First-principles data

formula  space group  system  theory  result  lab value
tetragonal Mg-Pt-Ga compound MgPtGa3  I4mm, No. 107  -  r²SCAN  lattice parameter along the a axis 3.823 Å; c-axis length 12.08 Å  -
ScNi2In  Fm-3m  Lu substituting for Sc, 1 in 8  r²SCAN  lattice parameter along the a axis 6.240 Å; average of the 8 shortest interatomic distances from the doping site 2.744 Å; relative variation of the volume per atom 0.862 %  -
SrAu2SnSe4  I222  -  r²SCAN  lattice parameter along the a axis 6.814 Å; lattice parameter b 7.923 Å; c-axis length 8.525 Å; calculated density 6.611 g/cm3; mean nearest-neighbour (NN) spacing 2.550 Å; min. internuclear distance 2.441 Å  -
tetragonal Ca-Zn-In-Ga compound Ca2Zn4InGa3  P-4m2, No. 115  -  r²SCAN  lattice parameter along the a axis 4.180 Å; c-axis length 11.23 Å  -
In2Ga2PAs3  Pm  N substituting for As (site 6 of 6), 1 in 12  r²SCAN  lattice parameter along the a axis 7.091 Å; lattice parameter b 4.065 Å; c-axis length 13.49 Å; average of the 4 shortest interatomic distances from the doping site 2.188 Å; relative variation of the volume per atom -3.529 %  -
tetragonal SrTiO3  I4/mcm  Se substituting for Ti, 1 in 8  r²SCAN  lattice parameter along the a axis 5.529 Å; c-axis length 7.867 Å; average of the 6 shortest interatomic distances from the doping site 2.006 Å; relative variation of the volume per atom 0.925 %  -
monoclinic Ga4NP2As  Cm, No. 8  Se-on-P substitution (site 2 of 2), 1 out of 8  r²SCAN  lattice parameter along the a axis 12.35 Å; lattice parameter b 3.766 Å; c-axis length 6.482 Å; average of the 4 shortest interatomic distances from the doping site 2.498 Å; relative variation of the volume per atom 1.485 %  -
Hf2ZnN  -  (11-20) film, about 10 Å thick (on the ordered crystal's own axes)  GGA-PBEsol  lattice parameter along the a axis 5.536 Å; lattice parameter b 7.082 Å; mean nearest-neighbour (NN) spacing 2.311 Å; thickness d from the bottommost to the topmost atom 7.897 Å  -
rhombohedral Al8C3N4  R-3m, No. 166  P-on-C substitution (6-fold site), 1 out of 9  r²SCAN  lattice parameter along the a axis 3.240 Å; c-axis length 56.01 Å; average of the 6 shortest interatomic distances from the doping site 2.348 Å; relative variation of the volume per atom 2.829 %  -
black zinc diphosphide  -  Pd-on-P substitution (site 4 of 4), doped with 3.12% palladium  r²SCAN  lattice parameter along the a axis 8.807 Å; lattice parameter b 7.267 Å; c-axis length 7.570 Å; average of the 4 shortest interatomic distances from the doping site 2.420 Å; relative variation of the volume per atom 0.429 %  -
monoclinic ruthenium bismuth oxide RuBiO4  P21/c, No. 14  -  GGA-PBEsol  lattice parameter along the a axis 7.488 Å; lattice parameter b 5.392 Å; c-axis length 7.444 Å; calculated density 8.419 g/cm3; mean nearest-neighbour (NN) spacing 1.985 Å; β (conventional cell) 100.9 degrees  -
YCo2BGe  -  (100) film, roughly 7 angstroms thick, using the ordered phase's crystallographic axes  GGA-PBEsol  lattice parameter along the a axis 3.701 Å; lattice parameter b 9.547 Å; mean nearest-neighbour (NN) spacing 2.165 Å; thickness d from the bottommost to the topmost atom 5.867 Å  -
corundum-type titanium(III) oxide  R-3c, No. 167  vanadium-on-Ti substitution, 1 out of 16  r²SCAN  lattice parameter along the a axis 5.079 Å; c-axis length 13.84 Å; average of the 6 shortest interatomic distances from the doping site 2.064 Å; relative variation of the volume per atom -0.134 %  -
orthorhombic strontium rhodium germanide Sr2Rh5Ge4  Fmmm, No. 69  -  r²SCAN  lattice parameter along the a axis 5.783 Å; lattice parameter b 10.11 Å; c-axis length 14.22 Å  -
gallium arsenide (GaAs)  -  -  r²SCAN  lattice parameter along the a axis 5.666 Å  a = 5.654 Å (zincblende)
orthorhombic zirconium gold boride Zr2AuB2  Cmmm, No. 65  Sc-on-Zr substitution, 1 out of 12  r²SCAN  lattice parameter along the a axis 3.139 Å; lattice parameter b 13.35 Å; c-axis length 3.402 Å; average of the 6 shortest interatomic distances from the doping site 2.526 Å; relative variation of the volume per atom -0.237 %  -
hexagonal tantalum nickel silicide TaNiSi  P-62m, No. 189  -  r²SCAN  lattice parameter along the a axis 6.147 Å; c-axis length 3.667 Å  -
Co2Pt2Ni3  R3m  Cu substituting for Ni (site 2 of 3), 16.7% Cu  GGA-PBEsol  lattice parameter along the a axis 2.608 Å; c-axis length 43.30 Å; average of the 12 shortest interatomic distances from the doping site 2.597 Å; relative variation of the volume per atom 0.644 %  -
orthorhombic Ti-Mn-Ir compound Ti5MnIr6  Immm, No. 71  vanadium-on-Ti substitution (next to 8 Ir), 1 out of 10  GGA-PBEsol  lattice parameter along the a axis 4.063 Å; lattice parameter b 6.969 Å; c-axis length 12.05 Å; average of the 8 shortest interatomic distances from the doping site 2.544 Å; relative variation of the volume per atom -0.619 %  -
trigonal strontium palladium germanide Sr2Pd6Ge3  P31m, No. 157  Zr-on-Sr substitution, 1 out of 6  r²SCAN  lattice parameter along the a axis 7.462 Å; c-axis length 4.345 Å; average of the 15 shortest interatomic distances from the doping site 3.198 Å; relative variation of the volume per atom -2.171 %  -
MgInBi  Pnma  -  GGA-PBEsol  lattice parameter along the a axis 7.772 Å; lattice parameter b 5.008 Å; c-axis length 8.529 Å; calculated density 6.965 g/cm3; mean nearest-neighbour (NN) spacing 3.040 Å; min. internuclear distance 2.976 Å  -
tetragonal Sc-Ag-In compound ScAg2In4  P4/mmm, No. 123  Cd-on-In substitution, 1 out of 16  r²SCAN  lattice parameter along the a axis 4.668 Å; c-axis length 7.070 Å; average of the 11 shortest interatomic distances from the doping site 3.096 Å; relative variation of the volume per atom -0.250 %  -
In5Ga2Sn4  C2/m  -  r²SCAN  lattice parameter along the a axis 20.59 Å; lattice parameter b 3.216 Å; c-axis length 8.813 Å  -
orthorhombic Mg2Cd3S4Se  Imm2, No. 44  P-on-S substitution (site 2 of 4), 1 out of 20  HSE06  lattice parameter along the a axis 4.147 Å; lattice parameter b 4.124 Å; c-axis length 29.31 Å; average of the 4 shortest interatomic distances from the doping site 2.568 Å; relative variation of the volume per atom 0.221 %  -
monoclinic nickel copper telluride NiCuTe4  P2/m, No. 10  -  r²SCAN  lattice parameter along the a axis 5.271 Å; lattice parameter b 3.912 Å; c-axis length 6.977 Å; calculated density 7.304 g/cm3; mean nearest-neighbour (NN) spacing 2.596 Å; average distance from Cu to its 6 nearest neighbors 2.712 Å  -
monoclinic PbGe2F6  C2/m, No. 12  -  r²SCAN  lattice parameter along the a axis 9.977 Å; lattice parameter b 6.806 Å; c-axis length 4.558 Å; calculated density 5.079 g/cm3; mean nearest-neighbour (NN) spacing 1.934 Å; β (conventional cell) 99.76 degrees  -
rhombohedral Ti3Hf2C2N3  R-3m, No. 166  Sn-on-Hf substitution, 1 out of 8  r²SCAN  lattice parameter along the a axis 3.119 Å; c-axis length 38.12 Å; average of the 6 shortest interatomic distances from the doping site 2.261 Å; relative variation of the volume per atom 0.421 %  -
monoclinic Ca-Rh-Zn compound CaRhZn  C2/m, No. 12  Ag-on-Zn substitution, 1 out of 12  r²SCAN  lattice parameter along the a axis 9.187 Å; lattice parameter b 5.284 Å; c-axis length 5.656 Å; average of the 6 shortest interatomic distances from the doping site 2.730 Å; relative variation of the volume per atom 0.639 %  -
cubic Ta-Nb-In compound TaNb6In  Pm-3, No. 200  Ag-on-In substitution, 1 out of 4  r²SCAN  lattice parameter along the a axis 5.281 Å; average of the 12 shortest interatomic distances from the doping site 2.939 Å; relative variation of the volume per atom -0.481 %  -
tetragonal Sc-Rh-Pd compound Sc4RhPd3  P4/mmm, No. 123  In-on-Pd substitution (next to 6 Pd and 8 Sc), 1 out of 12  r²SCAN  lattice parameter along the a axis 3.255 Å; c-axis length 13.44 Å; average of the 14 shortest interatomic distances from the doping site 3.090 Å; relative variation of the volume per atom 1.505 %  -
tetragonal tungsten carbide W4C3  I4/mmm, No. 139  P-on-C substitution (site 2 of 2), 1 out of 15  r²SCAN  lattice parameter along the a axis 4.360 Å; c-axis length 8.531 Å; average of the 6 shortest interatomic distances from the doping site 2.387 Å; relative variation of the volume per atom 2.609 %  -
rhombohedral yttrium lutetium scandium oxide YLu2ScO6  R3, No. 146  -  r²SCAN  lattice parameter along the a axis 5.595 Å; c-axis length 14.74 Å  -